{"formula": "Ir2Rh3", "sg": "P-1", "case": "neutral Ir vacancy (next to 5 Ir and 7 Rh), 30-atom cell", "xc": "r2SCAN+SOC", "average DOS within approximately ±0.4 eV of the Fermi level [states/eV per atom]": 1.130}
{"formula": "CaPb₄S₅", "sg": "Immm", "xc": "DFT (PBEsol)", "electron effective mass [m₀]": 0.25}
{"formula": "HgMg₃Te₄", "sg": "Pmm2", "xc": "HSE06 hybrid DFT", "calculated bandgap [eV]": 2.1}
{"formula": "Mg₅In₆Al", "sg": "Immm", "case": "neutral Mg antisite on the In site (next to 1 Al, 4 In and 7 Mg), 36-atom supercell", "xc": "DFT-LDA", "average DOS within approximately ±0.4 eV of the Fermi level [states/eV per atom]": 0.397}
{"formula": "Ru₂B₃", "sg": "P6₃/mmc", "case": "Na on the Ru site, 1 out of 16", "xc": "BEEF-vdW", "average DOS within approximately ±0.4 eV of the Fermi level [states/eV per atom]": 0.217}
{"formula": "Hf2RuAl3", "sg": "P63/mmc", "xc": "r2SCAN meta-GGA", "unit cell dimension a [Å]": 5.224, "lattice parameter c [Å]": 8.442, "volumetric mass density [g/cm^3]": 8.971, "average distance from each atom to its closest neighbor [Å]": 2.727, "minimum atomic pair distance r_min [Å]": 2.595}
{"formula": "TaCo7", "sg": "Fm-3m", "xc": "r2SCAN+rVV10", "average DOS within approximately ±0.4 eV of the Fermi level [states/eV per atom]": 0.751, "spin polarisation in the vicinity of the Fermi level [%]": -72.52, "maximum spin magnetic moment on a single atom [μB]": 2.091}
{"formula": "Al₅InSb₆", "sg": "P31m", "xc": "DFT (PBEsol)", "average volume per atom [A^3/atom]": 30}
{"formula": "ZrPd₂Si₂(010) surface", "sg": "Cmc2₁", "case": "16.8 Å thick film", "xc": "rev-vdW-DF2", "average DOS within approximately ±0.2 eV of the Fermi level [states/eV per atom]": 0.487}
{"formula": "Ca₂MnPt₄Ga₃", "sg": "P4̄m2", "xc": "HSE06 hybrid DFT", "average DOS within approximately ±0.4 eV of the Fermi level [states/eV per atom]": 0.308, "spin polarisation in the vicinity of the Fermi level [%]": 0.30, "maximum spin magnetic moment on a single atom [μB]": 4.350}
{"formula": "La₆In₂C", "sg": "Fm3̄m", "xc": "r2SCAN+SOC", "average DOS within approximately ±0.4 eV of the Fermi level [states/eV per atom]": 0.920}
{"formula": "LaB₄C₄", "sg": "P6̄m2", "xc": "MS2", "average volume per atom [A^3/atom]": 13}